DFT results

HSE06 hybrid DFT predicts that In8Ga4Sb9P3 [Fmm2, no. 42] has a calculated band gap of 0.44 eV.
DFT (PBEsol) gives a (0001)-oriented Fe4CoGa2 surface [R-3m, no. 166] (slab thickness = 5.8 Å) a surface energy of 2.64 J/m2.
vdW-DF2 predicts that the point defect In_Ga (site 2 of 6) in Ga6As5Sb [Pm, no. 6] (substitution level 1/24) (remark: doubtful: it includes the strain energy of another functional's geometry) has a substitution energy of 0.29 eV.
DFT-LDA gives the point defect Ge_Al (5-fold site) in Y3Ag3Al8 [C2/m, no. 12] (substitution level 1/16) (remark: doubtful: it includes the strain energy of another functional's geometry) a substitution energy of 0.02 eV.
Experiment gives bulk Hf2InC (211 MAX phase, P63/mmc) a band gap of 0 eV (a metal, no gap). r2SCAN+SOC gives a (11-20)-oriented Hf2InC surface [R3m, no. 160] (slab thickness = 8.2 Å) a calculated band gap of 0.00 eV.
DFT (PBEsol) predicts that BaSiSe3 [C2/m] has a bulk modulus of 29 GPa.
HSE06 hybrid DFT gives the point defect Al_Si (site 12 of 14) in GeSi7 [R3m, no. 160] (substitution level 1/42) (remark: doubtful) a calculated widest gap near the Fermi level of 0.819 eV.
GW (G₀W₀@PBEsol) gives a (010)-oriented In3GaPAs3 surface [Cm, no. 8] (slab thickness = 4.2 Å) a calculated band gap of 2.82 eV.
r2SCAN meta-GGA predicts that the neutral point defect C_i in Ba8Sr6Ir [R-3, no. 148] (supercell size: 30 atoms) has a largest shift of a host atom of 0.332 Å.
SevenNet-l3i5 (machine-learned potential) gives Cs3Al2GaBi3H3 [R3, no. 146] a shear modulus (Hill average) of 6.91 GPa, a Young's modulus (Hill average) of 17.51 GPa, a highest zone-centre vibration of the computed cell of 1534 cm⁻¹, an energy of mixing from CsGaBiH and CsAlBiH in the P3m1 structure of -1.007 meV/atom, a Poisson's ratio (Hill average) of 0.266 and a longitudinal speed of sound in a polycrystal of 2.087 km/s.
r2SCAN meta-GGA predicts that a (10-10)-oriented Pd2Te3 surface [P-3m1, no. 164] (slab thickness = 3.5 Å) has a surface energy of 0.26 J/m2.
Experimentally, UAsSb (P4/nmm) has a = 4.152, c = 8.463 Å (Cu2Sb type, X-ray diffraction). DFT (PBEsol) gives UAsSb [P4/nmm, no. 129] a lattice constant a of 4.083 Å and a lattice constant c of 8.201 Å.
r2SCAN meta-GGA predicts that a (100)-oriented Ti4Nb4Rh surface [I4/mmm, no. 139] (slab thickness = 9.6 Å) has a density of states within about 0.2 eV of the Fermi level of 1.067 states/eV per atom.
HSE06 hybrid DFT predicts that a (100)-oriented VNi2Ga surface [I4/mmm, no. 139] (slab thickness = 5.9 Å) has a calculated band gap of 0.00 eV.
r2SCAN meta-GGA gives Pt5In [Cmmm, no. 65] a calculated band gap of 0.00 eV.
PET-OMat-S (machine-learned potential) gives a (101)-oriented RuCo4Al5 surface [P4/mmm, no. 123] (slab thickness = 11.2 Å) a surface energy of 2.60 J/m2.
r2SCAN meta-GGA gives vacancy-ordered double perovskite Rb2TiCl6 [Fm-3m] a longitudinal speed of sound in a polycrystal of 3.048 km/s, a transverse speed of sound in a polycrystal of 1.710 km/s and an elastic Debye temperature of 187.5 K.
TASK gives the point defect Tc_Re in Li5ReN4 [Pmmn, no. 59] (substitution level 1/4) a median energy of the optical transitions of 6.872 eV.
r2SCAN meta-GGA gives the point defect Sn_Al (site 3 of 6) in RuCu3Al6 [P3m1, no. 156] (substitution level 1/24) a density of states within about 0.4 eV of the Fermi level of 0.197 states/eV per atom.
r2SCAN meta-GGA gives a (100)-oriented SrTaIr2Al surface [I-4m2, no. 119] (slab thickness = 4.2 Å) a work function of 3.56 eV.
DFT (PBEsol) predicts that the point defect Pt_Co (site 1 of 4) in Co7Ge4 [P-6m2, no. 187] (substitution level 1/21) has a lattice constant a of 3.949 Å, a lattice constant c of 9.785 Å, a mean distance from the doped site to its 11 nearest neighbours of 2.571 Å and a change in volume per atom of 1.884 %.
optB86b-vdW gives the neutral point defect W_Al (site 1 of 3) in WAl3 [Pmm2, no. 25] (supercell size: 32 atoms) a density of states within about 0.4 eV of the Fermi level of 0.391 states/eV per atom.
r2SCAN meta-GGA gives the neutral point defect V_Au in CaAuAs [P63mc, no. 186] (24-atom supercell, elemental reference states) (remark: doubtful: it includes the strain energy of another functional's geometry) a formation energy of 0.35 eV.
DFT-LDA gives a (10-10) film of Zr6VGa2 (about 13 Å thick (on the ordered crystal's own axes)) a density of states within about 0.2 eV of the Fermi level of 1.089 states/eV per atom.